Compound	Case	Method	Remark	Lower estimate of log10 of the relative uptake rate, Cu(111) vs. SiO$_{2}$, at T = 150 °C	log10(uptake rate on Cu(111) / uptake rate on SiO$_{2}$) at 150 °C, upper limit
clean Cu(111) compared with amorphous SiO$_{2}$ with an OH density of 4.1 nm⁻²	initial uptake of dichlorobis(cyclopentadienyl)hafnium after the inhibitor acetic acid (100 Pa; a full layer wherever it stays), at 10 Pa precursor	transition-state theory on rev-vdW-DF2//r2SCAN+rVV10 (no better than guessing on published processes)	this method missed its lab check on sticking probabilities; first steps on ideal surfaces, not a film's selectivity; one patch of a glass that a learned potential made; the limits are for a further step that takes 1 s or no time; the reference surface relaxed to a lower form; the slab has a lower form; this approach missed its lab check on selectivity; uptake on Cu(111) is rough; uptake on SiO2 is rough	-2.6	14.5